DFT results

We ran DFT-r2SCAN on the (112) face of manganese nickel silicide (MnNiSi) in Pnma and found that its work function is 4.69 eV. We ran DFT-r2SCAN on the (21-30) surface of Zr5NiSb3 in P63/mcm (no spin) and found that its work function is 4.01 eV. When the (10-11) face of iridium silicide (Ir$_3$Si$_2$) in P-3m1 is calculated with DFT-r2SCAN, the work function is 5.09 eV. We ran DFT-r2SCAN on the (100) CoSeS surface in P2$_1$3 and found that its work function is 4.73 eV. We ran DFT-r2SCAN on the (10-1) surface of MnFe4Ge6 in C2 and found that its work function is 4.55 eV. When the (11-20) surface of CeMo6S8 in R-3 is calculated with r2SCAN+rVV10, the work function is 5.23 eV. When the (101) surface of SrAu3Ge in P4/nmm is calculated with DFT-r2SCAN, the work function is 3.80 eV. We ran DFT-r2SCAN on the (001) face of Fe-Ni compound Fe$_4$Ni in I4/m and found that its work function is 3.89 eV. We ran DFT-r2SCAN on the (041) face of Fe-Co compound Fe$_5$Co in Cmmm and found that its work function is 4.06 eV. When the (211) face of Ta-W-Os compound Ta$_2$WOs in Fm-3m is calculated with DFT-r2SCAN, the work function is 4.12 eV. We ran DFT-PBEsol on the (111) β-AuTi$_3$ surface and found that its work function is 3.67 eV. When the (10-11) surface of Nb4GaC2 in P63/mmc is calculated with DFT-r2SCAN, the work function is 3.93 eV. We ran DFT-r2SCAN on the (101) face of Mn-Fe-Ga compound MnFeGa$_2$ in P4/mmm and found that its work function is 4.29 eV. We ran DFT-PBEsol on the (112) surface of CuAuSn in I4/mmm and found that its work function is 4.58 eV. We ran DFT-r2SCAN on the (111) surface of ZrTi2Ni in Cmcm (no spin) and found that its work function is 3.22 eV. We ran r2SCAN+rVV10 on the (110) face of calcium bismuth oxide (Ca$_3$Bi$_2$O) in Cmcm and found that its work function is 3.95 eV. When the (312) face of tungsten boride (W$_2$B) in I4/mcm is calculated with DFT-r2SCAN, the work function is 4.57 eV. When the (010) face of praseodymium nickel germanide (Pr$_2$Ni$_3$Ge$_5$) in Ibam (spin-paired calculation) is calculated with DFT-r2SCAN, the work function is 4.10 eV. When the (0001) face of calcium copper phosphide (CaCuP) in P6$_3$/mmc is calculated with DFT-r2SCAN, the work function is 2.04 eV. When the (101) face of tantalum manganese phosphide (TaMnP) in Pnma is calculated with DFT-r2SCAN, the work function is 4.24 eV. We ran DFT-r2SCAN on the (111) surface of Heusler Co2FeGe in Fm-3m and found that its work function is 4.68 eV. We ran DFT-r2SCAN on the (10-1) surface of Ti6C3O2 in C2/m and found that its work function is 3.17 eV. We ran DFT-r2SCAN on the (103) surface of La4Zn2O in I4/mmm and found that its work function is 2.46 eV. We ran DFT-r2SCAN on the (210) face of Ti-Nb-Zn compound Ti$_2$NbZn in F-43m and found that its work function is 3.71 eV. When the (10-1) surface of MnGa6 in P21/m is calculated with DFT-r2SCAN, the work function is 4.21 eV. When the (023) face of silver telluride (AgTe$_5$) in Cmcm is calculated with r2SCAN+rVV10, the work function is 5.10 eV. When the (001) surface of Ru2Si in Pnma is calculated with DFT-r2SCAN, the work function is 4.62 eV. We ran DFT-r2SCAN on the (0001) surface of Y3C2 in P-3m1 and found that its work function is 3.59 eV. We ran DFT-r2SCAN on the (105) ThCr2Si2-type Co$_2$LaSi$_2$ surface and found that its work function is 3.22 eV. We ran DFT-r2SCAN on the (10-1) face of terbium tungsten carbide (Tb$_2$W$_2$C$_3$) in C2/m and found that its work function is 4.16 eV. When the (110) surface of CoBe3 in I4/mmm is calculated with DFT-r2SCAN, the work function is 4.92 eV. When the (201) face of Fe-Co-Cu compound Fe$_8$Co$_2$Cu in C2/m is calculated with DFT-r2SCAN, the work function is 4.09 eV.